- triclinic La₆GeAs₃S₂ (P-1, No. 2), Si_As defect (site 2 of 2), 1-in-9 replacement: DFT-PBEsol density of states within about 0.4 eV of the Fermi level 0.323 states/eV per atom
- CrMoPt6 (P-6m2): MACE-MPA-0 (machine-learned potential) transverse speed of sound in a polycrystal 2.250 km/s, elastic Debye temperature 303.7 K
- tetragonal WO₃ (tungstia) (P-42₁m, No. 113), Bi_W defect, 25% Bi doping: BLYP (remark: doubtful) net spin moment of the cell 0.251 μB, largest spin moment on one atom 0.060 μB
- Ni2Cu13 (P-1), (001) surface, 13.9 Å film: HISS calculated band gap 0.00 eV